DFT results

## orthorhombic CaVO3 [Pnma], (100) surface, ending in 2 O over Ca
DFT (r2SCAN) results
outward shift δz of outer O atoms with respect to mid-slab: -0.09 angstrom

## YIrGe2 [Immm], (100) surface, ending in YIrGe2 over YIrGe2
DFT (r2SCAN) results
outward shift δz of outer Ir atoms with respect to mid-slab: -0.12 angstrom
outward shift δz of outer Ge atoms with respect to mid-slab: 0.21 angstrom